DFT results

rev-vdW-DF2//r2SCAN+rVV10 run on amorphous HfO2 with 6.7 OH per nm², reaction [C4H4N]* + HfCl4 → Cl* + [C4H4N]HfCl3 at a full inhibitor layer of pyrrole (bound by pyrrole + OH* → C4H4N* + H2O; 3.3 per nm²), 1.19 nm² cell (remark: not checked against measurements; one patch of a glass that a learned potential made; other bonds change too) finished: reaction energy (from the separated reactants to the separated products) = -0.03 eV
DFT-r2SCAN run on amorphous phase of InGaZnO4 (3 K/ps quench), O atom (bonded to 3 In and 1 Zn; 3.36 Å from the defect) at an O vacancy holding one H (charge +1; as H on metal; the missing O was bonded to 1 In, 1 Ga and 2 Zn; nearest metals Ga at 1.9 Å, Zn at 2.1 Å, Zn at 2.5 Å, In at 2.6 Å and Ga at 3.5 Å) (remark: not checked against measurements; a learned potential made the glass; without the cell's charged background, about 0.2 eV higher per unit of positive charge; with the core hole its sign may differ) finished: initial-state O 1s binding-energy shift (relative to its element's mean in the defect-free film) = -0.05 eV, initial-state O 1s binding-energy shift (relative to the same atom without the defect) = 0.13 eV